DFT (PBE) predicts that SrCa3Cu in Cmcm, #63 has a volume of 37.2 Å³ per atom.
r2SCAN meta-GGA gives LuCo2Al in Fm-3m a largest atomic moment of 1.10 μB, a magnetisation of 0.00 T, a size of the spin polarisation at Fermi level of 0.0 % and a lead of parallel spins over the best other order of -48 meV per magnetic atom.
HSE06 hybrid DFT predicts that NaSnN in P63mc, #186 has a computed band gap of 1.77 eV.
r2SCAN meta-GGA predicts that NiBe in Fd-3m has a bulk modulus of 188 GPa.